cubic SnS₂ [Fd3̄m] was studied in r2SCAN + SOC, where its number density of carriers of each sign without doping at 900 K equals 3.3e+16 per cm³.

Within HSE06 + SOC, trigonal AlBaSiH [P3m1] is found to have a number density of carriers of each sign without doping at 600 K of 1.3e+15 per cm³ and a number density of carriers of each sign without doping at 900 K of 1.1e+17 per cm³.

Within HSE06 + SOC, orthorhombic Sr₂C₃ [Fdd2] is found to have a number density of carriers of each sign without doping at 900 K of 8.9e+15 per cm³.

Within HSE06 + SOC, monoclinic Zn₂CdTe₃ [Cc] is found to have a number density of carriers of each sign without doping at 900 K of 3.6e+14 per cm³.

Within r2SCAN + SOC, PtAsP [P213] (remark: The undoped crystal's own electrons and holes change the coefficient by 10 μV/K or more up to 10¹⁸ per cm³ at 900 K, and the second set's often at heavier doping and lower temperature too. Those values hang on the gap, and on giving electrons and holes the same relaxation time. r2SCAN usually makes a gap too narrow. HSE06 gives these bands a gap of 1.10 eV) is found to have a number density of carriers of each sign without doping at 600 K of 2.4e+16 per cm³ and a number density of carriers of each sign without doping at 900 K of 8.2e+17 per cm³.

lisiguangite (PtCuBiS₃) was studied in HSE06 + SOC, where its number density of carriers of each sign without doping at 600 K equals 1.3e+16 per cm³ and its number density of carriers of each sign without doping at 900 K equals 7.1e+17 per cm³.

orthorhombic CuYBaTeSe₂ [Cmcm] was studied in r2SCAN + SOC (remark: The undoped crystal's own electrons and holes change the coefficient by 10 μV/K or more up to 10¹⁸ per cm³ at 900 K, and the second set's often at heavier doping and lower temperature too. Those values hang on the gap, and on giving electrons and holes the same relaxation time. r2SCAN usually makes a gap too narrow. HSE06 gives these bands a gap of 1.32 eV), where its number density of carriers of each sign without doping at 600 K equals 6.8e+15 per cm³ and its number density of carriers of each sign without doping at 900 K equals 2.6e+17 per cm³.

Within HSE06 + SOC, In2SnTe [I-42d] is found to have a number density of carriers of each sign without doping at 300 K of 2.5e+16 per cm³, a number density of carriers of each sign without doping at 600 K of 4.7e+17 per cm³ and a number density of carriers of each sign without doping at 900 K of 1.9e+18 per cm³.

Within r2SCAN + SOC, Ag3Bi3SnSe8 [R-3m] (remark: The undoped crystal's own electrons and holes change the coefficient by 10 μV/K or more up to 10¹⁹ per cm³ at 300 K, up to 10²⁰ at 600 K and up to 10²⁰ at 900 K, and the second set's often at heavier doping and lower temperature too. Those values hang on the gap, and on giving electrons and holes the same relaxation time. r2SCAN usually makes a gap too narrow. HSE06 gives these bands a gap of 0.45 eV) is found to have a number density of carriers of each sign without doping at 300 K of 3e+18 per cm³, a number density of carriers of each sign without doping at 600 K of 2e+19 per cm³ and a number density of carriers of each sign without doping at 900 K of 5.7e+19 per cm³.

Cu2CdGeTe2S2 [Fmm2] was studied in HSE06 + SOC, where its number density of carriers of each sign without doping at 600 K equals 2.2e+16 per cm³ and its number density of carriers of each sign without doping at 900 K equals 5.5e+17 per cm³.

orthorhombic InBa₂AsS₅ [Cmc2₁] was studied in HSE06 + SOC, where its number density of carriers of each sign without doping at 900 K equals 1.1e+15 per cm³.

triclinic ordered BaSe₁.₅S₀.₅ [P1] was studied in r2SCAN + SOC (remark: The undoped crystal's own electrons and holes change the coefficient by 10 μV/K or more up to 10¹⁹ per cm³ at 900 K, and the second set's often at heavier doping and lower temperature too. Those values, of which some even have their sign reversed, hang on the gap, and on giving electrons and holes the same relaxation time. r2SCAN usually makes a gap too narrow. HSE06 gives these bands a gap of 1.67 eV), where its number density of carriers of each sign without doping at 600 K equals 7.1e+15 per cm³ and its number density of carriers of each sign without doping at 900 K equals 4.2e+17 per cm³.

Within HSE06 + SOC, orthorhombic ordered Sr₀.₅Ca₁.₅Si [Pmc2₁] is found to have a number density of carriers of each sign without doping at 600 K of 1.6e+16 per cm³ and a number density of carriers of each sign without doping at 900 K of 5.2e+17 per cm³.

Bi4Te5S [Cm] was studied in r2SCAN + SOC (remark: The undoped crystal's own electrons and holes change the coefficient by 10 μV/K or more up to 10¹⁹ per cm³ at 300 K, up to 10²⁰ at 600 K and up to 10²⁰ at 900 K, and the second set's often at heavier doping and lower temperature too. Those values, of which some even have their sign reversed, hang on the gap, and on giving electrons and holes the same relaxation time. r2SCAN usually makes a gap too narrow. HSE06 gives these bands a gap of 0.04 eV), where its number density of carriers of each sign without doping at 300 K equals 3e+18 per cm³, its number density of carriers of each sign without doping at 600 K equals 1.8e+19 per cm³ and its number density of carriers of each sign without doping at 900 K equals 4.6e+19 per cm³.

Within r2SCAN + SOC, cubic In₇GeIrO₈ [F4̄3m] (remark: The undoped crystal's own electrons and holes change the coefficient by 10 μV/K or more up to 10¹⁸ per cm³ at 600 K and up to 10²⁰ at 900 K, and the second set's often at heavier doping and lower temperature too. Those values, of which some even have their sign reversed, hang on the gap, and on giving electrons and holes the same relaxation time. r2SCAN usually makes a gap too narrow. HSE06 gives these bands a gap of 1.29 eV; The holes are so heavy that they may hop rather than move in bands, which the calculation assumes) is found to have a number density of carriers of each sign without doping at 600 K of 9.4e+16 per cm³ and a number density of carriers of each sign without doping at 900 K of 1.6e+18 per cm³.

AgZn2GaSe4 [Pm] was studied in r2SCAN + SOC (remark: The undoped crystal's own electrons and holes change the coefficient by 10 μV/K or more up to 10¹⁹ per cm³ at 300 K, up to 10²⁰ at 600 K and up to 10²⁰ at 900 K, and the second set's often at heavier doping and lower temperature too. Those values, of which some even have their sign reversed, hang on the gap, and on giving electrons and holes the same relaxation time. r2SCAN usually makes a gap too narrow. HSE06 gives these bands a gap of 0.53 eV), where its number density of carriers of each sign without doping at 300 K equals 1.6e+18 per cm³, its number density of carriers of each sign without doping at 600 K equals 7.3e+18 per cm³ and its number density of carriers of each sign without doping at 900 K equals 1.8e+19 per cm³.

hexagonal PbCuPr [P6₃/mmc] was studied in HSE06 hybrid DFT, where its number density of carriers of each sign without doping at 300 K equals 7.5e+20 per cm³, its number density of carriers of each sign without doping at 600 K equals 7.9e+20 per cm³ and its number density of carriers of each sign without doping at 900 K equals 8.7e+20 per cm³.

monoclinic In₄Bi₂S₉ [P2₁/m] was studied in r2SCAN + SOC, where its number density of carriers of each sign without doping at 900 K equals 6.7e+15 per cm³.

Within HSE06 + SOC, Cu2In2SiS6 [Cc] is found to have a number density of carriers of each sign without doping at 900 K of 2.1e+15 per cm³.

orthorhombic RhPO₄ [Imma] was studied in r2SCAN + SOC (remark: The undoped crystal's own electrons and holes change the coefficient by 10 μV/K or more up to 10¹⁸ per cm³ at 900 K, and the second set's often at heavier doping and lower temperature too. Those values hang on the gap, and on giving electrons and holes the same relaxation time. r2SCAN usually makes a gap too narrow. HSE06 gives these bands a gap of 3.14 eV), where its number density of carriers of each sign without doping at 900 K equals 7.7e+16 per cm³.

YGaTe3 [Ama2] was studied in HSE06 + SOC, where its number density of carriers of each sign without doping at 600 K equals 6.2e+15 per cm³ and its number density of carriers of each sign without doping at 900 K equals 2e+17 per cm³.

cubic AlBeB [F4̄3m] was studied in HSE06 + SOC, where its number density of carriers of each sign without doping at 300 K equals 2.1e+17 per cm³, its number density of carriers of each sign without doping at 600 K equals 5.8e+18 per cm³ and its number density of carriers of each sign without doping at 900 K equals 2.2e+19 per cm³.

LuPt2B [P6222] was studied in HSE06 + SOC, where its number density of carriers of each sign without doping at 300 K equals 3.1e+20 per cm³, its number density of carriers of each sign without doping at 600 K equals 3.9e+20 per cm³ and its number density of carriers of each sign without doping at 900 K equals 5e+20 per cm³.

MgCdSn2P4 [I-4] was studied in r2SCAN + SOC, where its number density of carriers of each sign without doping at 900 K equals 6.7e+15 per cm³.

Within HSE06 + SOC, monoclinic AsSe₂ [C2] is found to have a number density of carriers of each sign without doping at 900 K of 4e+15 per cm³.

tetragonal CdAg₂SiO₄ [I4̄] was studied in HSE06 + SOC, where its number density of carriers of each sign without doping at 600 K equals 2.5e+14 per cm³ and its number density of carriers of each sign without doping at 900 K equals 2.8e+16 per cm³.

Within r2SCAN + SOC, orthorhombic Ag₂GeO₃ [P2₁2₁2₁] (remark: The undoped crystal's own electrons and holes change the coefficient by 10 μV/K or more up to 10¹⁹ per cm³ at 600 K and up to 10²⁰ at 900 K, and the second set's often at heavier doping and lower temperature too. Those values, of which some even have their sign reversed, hang on the gap, and on giving electrons and holes the same relaxation time. r2SCAN usually makes a gap too narrow. HSE06 gives these bands a gap of 1.29 eV) is found to have a number density of carriers of each sign without doping at 300 K of 1.1e+16 per cm³, a number density of carriers of each sign without doping at 600 K of 2e+18 per cm³ and a number density of carriers of each sign without doping at 900 K of 1.5e+19 per cm³.

Within r2SCAN + SOC, tetragonal Bi₄Pd₄Zr₃ [I4̄2m] (remark: The undoped crystal's own electrons and holes change the coefficient by 10 μV/K or more up to 10¹⁹ per cm³ at 600 K and up to 10²⁰ at 900 K, and the second set's often at heavier doping and lower temperature too. Those values, of which some even have their sign reversed, hang on the gap, and on giving electrons and holes the same relaxation time. HSE06 gives these bands a gap of 0.54 eV) is found to have a number density of carriers of each sign without doping at 300 K of 3.7e+15 per cm³, a number density of carriers of each sign without doping at 600 K of 9.1e+17 per cm³ and a number density of carriers of each sign without doping at 900 K of 9.3e+18 per cm³.

6H-ZnSe [P63mc] was studied in r2SCAN + SOC, where its number density of carriers of each sign without doping at 900 K equals 3.7e+14 per cm³.

hexagonal CrBa₃N₃ [P6₃/m] was studied in HSE06 + SOC, where its number density of carriers of each sign without doping at 300 K equals 1.1e+20 per cm³, its number density of carriers of each sign without doping at 600 K equals 1.7e+20 per cm³ and its number density of carriers of each sign without doping at 900 K equals 2.4e+20 per cm³.

monoclinic Sb₂S₃ [P2₁/m] was studied in r2SCAN + SOC (remark: The undoped crystal's own electrons and holes change the coefficient by 10 μV/K or more up to 10¹⁸ per cm³ at 900 K, and the second set's often at heavier doping and lower temperature too. Those values hang on the gap, and on giving electrons and holes the same relaxation time. r2SCAN usually makes a gap too narrow. HSE06 gives these bands a gap of 1.41 eV), where its number density of carriers of each sign without doping at 600 K equals 2.9e+15 per cm³ and its number density of carriers of each sign without doping at 900 K equals 2.2e+17 per cm³.

tetragonal In₃CuSb₂Te₂ [P4̄m2] was studied in r2SCAN + SOC (remark: The undoped crystal's own electrons and holes change the coefficient by 10 μV/K or more up to 10¹⁹ per cm³ at 300 K, up to 10¹⁹ at 600 K and up to 10²⁰ at 900 K, and the second set's often at heavier doping and lower temperature too. Those values, of which some even have their sign reversed, hang on the gap, and on giving electrons and holes the same relaxation time. r2SCAN usually makes a gap too narrow), where its number density of carriers of each sign without doping at 300 K equals 4.1e+17 per cm³, its number density of carriers of each sign without doping at 600 K equals 2.3e+18 per cm³ and its number density of carriers of each sign without doping at 900 K equals 8e+18 per cm³.